DFT results

Within r²SCAN, the recoil ejection of Cl from the surface of Si(100)-(2×1):H surface (initially one H per dimer atom) with HCl added at a coverage of 1.7 nm⁻² (1.18 nm² slab at 0 K, outermost Cl launched along the outward normal, 1 bond to substrate Si) (remark: Bader's method divides the host's own bonds unreliably) is found to have a pre-recoil average Bader net charge of the silicon atoms bonded to it of 0.63 e.